First-principles data

rev-vdW-DF2//r²SCAN+rVV10 gives the etch step *Ta + *Br → TaBr(g) (the Ta is an adatom, and takes Br from the terrace) on Ta(110) with 0.8 Br per nm² on its terrace (1.23 nm² cell) (remark: not checked against measurements; its electronic state is in doubt; the product is barely a minimum) a reaction energy (to the adsorbed products, before desorption) of 0.37 eV.
r²SCAN+rVV10 predicts that polar Pca2₁ ZrO2 with anion-site C at 3.12% and charge-compensating O vacancies at 3.12% of the O sites (mechanically free, Zr32C2O60 cell, monodomain, long axis as 1, polarization as 3, sign of P taken from the fluorite reference) (remark: not checked against measurements) has an elastic constant C11 of 356 GPa, an elastic constant C22 of 397 GPa, an elastic constant C33 of 395 GPa, an elastic constant C23 of 136 GPa, an elastic constant C13 of 114 GPa and an elastic constant C12 of 143 GPa.
r2SCAN gives a Ga atom (bonded to 4 O at 1.79 to 2.00 Å) in amorphous In-Ga-Zn oxide (In:Ga:Zn = 1:1:2) (defect-free, quenched sample 7) (remark: such values missed their lab check; a learned potential made the glass) a quadrupole coupling C_Q of ⁷¹Ga of 27.4 MHz and a field-gradient asymmetry η of 0.48.
r2SCAN predicts that the (B_Be + Li_Be) complex in wurtzite beryllium oxide (ground-state configuration in each charge state) (remark: the pair may not be bound; not checked against measurements) has a lowest principal value of the elastic dipole (positive if it expands the crystal) (charge -2, Fermi level at the valence band top) of 3.7 eV, a middle principal value of the elastic dipole (positive if it expands the crystal) (charge -2, Fermi level at the valence band top) of 16.2 eV and a highest principal value of the elastic dipole (positive if it expands the crystal) (charge -2, Fermi level at the valence band top) of 27.3 eV.
HISS predicts that a Re_Al center in α-alumina (spin-polarized, total moment 1 μB at charge state -1 and 0 μB at charge state -2) (remark: this method missed its lab check) has a transition level above valence band (-1/-2) of 7.95 eV and a transition level below conduction band (-1/-2) of 1.49 eV.
HSE06 gives the (Hf_Zr + Mg_Zr) complex in baddeleyite (zirconia) (charge -1, spin 1/2, about C1 symmetry, nucleus: O with 3 Zr at 2.03 to 2.18 Å, 2.87 Å from the atom with the most spin) (remark: this charge is never the stable one) an isotropic ¹⁷O hyperfine coupling a of -4.94 MHz, an axial ¹⁷O hyperfine coupling b (A∥ = a + 2b) of -5.23 MHz, a quadrupole coupling eQVzz/h of ¹⁷O of -0.96 MHz, a field-gradient asymmetry η of 0.49, a net spin on the atom (in its Voronoi cell) of 0.029 electrons and a net s spin on the atom (in its PAW sphere) of 0.001 electrons.
r2SCAN gives rutile-phase GeO2 (space group P42/mnm) with 6.25% of the Ge atoms replaced by W (2.2×10²¹ cm⁻³) (periodic array of neutral dopants, at the undoped r2SCAN lattice, site symmetry mmm) (remark: not checked against measurements; another form is close in energy, and other methods may prefer it) a mean nearest-neighbor distance of W of 1.982 Å, a shortest nearest-neighbor distance of W of 1.967 Å, a longest nearest-neighbor distance of W of 1.989 Å, a displacement of W from the lattice site of 0.00 Å, a magnetic moment per dopant of 1.93 μB and a mean nearest-neighbor distance of the replaced atom in the undoped host of 1.888 Å.
r2SCAN gives an O atom (bonded to 2 In and 2 Zn; 3.52 Å from the defect) at an O vacancy (charge +2; the missing O was bonded to 4 Zn; nearest metals Zn at 2.0 Å, Zn at 2.4 Å, Zn at 2.8 Å, Zn at 2.8 Å and Zn at 3.1 Å) in amorphous InZnO_x (In/Zn = 1/2) (remark: such values missed their lab check; a learned potential made the glass; includes a lasting rearrangement of the glass) a quadrupole coupling C_Q of ¹⁷O of 1.97 MHz and a field-gradient asymmetry η of 0.86.
harmonic transition-state theory on rev-vdW-DF2 predicts that Mo(CO)2(a) → Mo(CO)(a) + CO(a) on carbon-precovered molybdenum (110) at 11.6 C nm⁻² (surface cell area 1.12 nm²) (remark: this method missed its lab check on clean surfaces' barriers; the surface itself rearranges; the layer rearranges into a lower form than its reference; the layer has a lower arrangement that the search missed; counts from the reactant's rearranged layer; the search may have missed a lower arrangement of the layer; may include a further rebuilding of the surface) has a log10 of the forward rate constant in s⁻¹ (200 °C) of -0.5, a log10 of the forward rate constant in s⁻¹ (300 °C) of 1.9, a log10 of the forward rate constant in s⁻¹ (400 °C) of 3.5 and a log10 of the backward rate constant in s⁻¹ (300 °C, per site at unit coverages) of 5.0.
PBEsol on rescaled r²SCAN geometries gives interstitial I in IrSi (Pnma) (most stable site, I taken from I2 gas) (remark: not checked against measurements; the lowest interstitial has a host atom off its site, which may take a high barrier to reach; the small cell strains the interstitial, raising its energy) a solution energy (without zero-point energy) of 5.68 eV and a solution energy (with zero-point energy from r2SCAN) of 5.70 eV.
r2SCAN gives an O atom (bonded to 4 In at 2.09 to 2.28 Å) (the lower in coupling of 2 such) in amorphous InZnO_x (In/Zn = 5/1) (quenched, defect-free, sample ID 5) (remark: such values missed their lab check; a learned potential made the glass) a quadrupole coupling C_Q of ¹⁷O of 1.42 MHz and a field-gradient asymmetry η of 0.75.
HSE06 gives a Sb_Ga center in gallium arsenide (spin-polarized, total moment 0 μB at charge state +2 and 1 μB at charge state +1) (remark: such values missed their lab check) a relaxation energy (charge +2, from the geometry of charge +1) of 0.18 eV, a Huang Rhys factor (charge +2, from the geometry of charge +1) of 9.0, an effective phonon energy (charge +2, along the +2/+1 configuration coordinate) of 19 meV, a relaxation energy (charge +1, from the geometry of charge +2) of 0.18 eV, a Huang Rhys factor (charge +1, from the geometry of charge +2) of 9.2 and an effective phonon energy (charge +1, along the +2/+1 configuration coordinate) of 18 meV.
PBEsol on r²SCAN geometries gives an added In atom in a-Ir45Ta55 (starting positions at the largest voids, after relaxation, mean over sites) (remark: not checked against measurements; a learned potential made the glass) a solution energy (against bulk In) of 1.06 eV and a solution energy at the easiest hop's saddle (against bulk In) of 2.60 eV.
PBEsol on HSE06 geometries gives Be on C's site next to O on C's site in C (Fd-3m) (charge -1, spin 1/2, about Cs symmetry, nucleus: Be with 1 O at 1.62 Å and 3 C at 1.64 to 1.65 Å, part of the defect, 2.75 Å from the atom with the most spin) an isotropic ⁹Be hyperfine coupling a of -0.46 MHz, an axial ⁹Be hyperfine coupling b (A∥ = a + 2b) of -0.49 MHz, a quadrupole coupling eQVzz/h of ⁹Be of 1.71 MHz and a net spin on the atom (in its Voronoi cell) of 0.004 electrons.
r²SCAN ΔSCF on r²SCAN+rVV10 geometries gives an S atom (bonded to H and C, and to Hf of the surface) of intact adsorbed BuSH on surface-fluorinated (-111)-oriented monoclinic HfO2 (fluorine areal density 18.3 nm⁻²) (0.76 nm⁻² coverage) (remark: its lab check passed, but had no case like this; the surface is metastable, as it has a lower form; a bond of the surface opens) a core-level S 2p3/2 binding energy (from the vacuum level of the adsorbate-free surface, calibrated to one measured line) of 169.72 eV.
PBE0-D3(BJ)/SMD//B3LYP-D4 gives Si–Br bond cleavage by F⁻ in Si(SiH3)3–Br (a cluster model of halogen-etched silicon) in aqueous solution (microsolvated by 2 extra waters, 1 mol/L etchant, associative route) (remark: this method missed its lab check; rough, as its top isn't a saddle) a Gibbs energy barrier at 25 °C (largest rise from the reactants or any minimum reached first) of 32.8 kJ/mol and a log10 of the Eyring rate per bond in s⁻¹ (25 °C, 1 mol/L of etchant) of 7.1.